compound	symmetry	case	theory	(11-20) out-of-plane strain [%]
GaAlSb2	P3m1, #156	-1.5% biaxial strain in the (11-20) plane	PBE	0.971
zinc sulfide	P63mc, #186	-0.8% biaxial strain in the (11-20) plane	PBEsol	0.705
CeOTe	P3m1	+0.8% biaxial strain in the (11-20) plane	PBE	-0.577
CaZn2P2	P-3m1, #164	-1.5% biaxial strain in the (11-20) plane	PBEsol	0.762
hexagonal Y2O2S	P-3m1	+1% biaxial strain in the (11-20) plane	PBE	-0.778
Mo2GaC MAX phase	P63/mmc, #194	-1.2% biaxial strain in the (11-20) plane	r2SCAN	1.161
TaW2Mo3N6	P3m1, #156	+1.5% biaxial strain in the (11-20) plane	PBEsol	-2.046
ZrMoN2	P-3m1, #164	+1.5% biaxial strain in the (11-20) plane	PBEsol	-1.077